Computed values

Within phonons alone in PBEsol, at 300 K, Ti$_2$CN (space group R-3m, #166) is found to have an electronic mean free path ℓ at T = 300 K of 7.7 nm.